First-principles data

We ran LDA on a Zr4In2N(0 0 1) slab in #141 (film thickness 13.8 Å) (remark: doubtful) and found that its work function Φ is 4.1 eV.